DFT results

[Boltzmann equation in r2SCAN, with Al's mass set to 58.9] LaAl3O6 (space group C2/m, no. 12), temperature: 300, mass of: Al, mass: 58.9: directionally averaged κL at 300 K from the r2SCAN phonon BTE with one element's mass altered = 12.78 W/mK, largest eigenvalue of κ_lat (r2SCAN, phonon BTE, T = 300 K, one element's mass altered) = 14.43 W/mK, lattice thermal conductivity along the least conductive direction at 300 K (BTE, r2SCAN, one element's atomic mass modified) = 11.14 W/mK, κL,max/κL,min at 300 K (r²SCAN, BTE, mass of one element modified) = 1.30, κ_lat (avg., isotopically pure, 300 K, r2SCAN-BTE, mass of one element modified) = 12.79 W/mK, average phonon linewidth-to-frequency ratio at 300 K from the r2SCAN Boltzmann transport equation with the mass of one element modified = 1.40 %
[a fit to the RPA's screening (on r2SCAN's bands)] inverse spinel magnesium aluminate (space group P4122, no. 91): screening wavenumber = 1.46 Å⁻¹
[r2SCAN+U+rVV10] strontium nickelate (space group C2/m, no. 12): formation enthalpy = -1.83 eV per atom
[HSE06 hybrid DFT] CuPd3O4 (space group Pmna, no. 53): total magnetic moment per atom = 0.00 μ_B/atom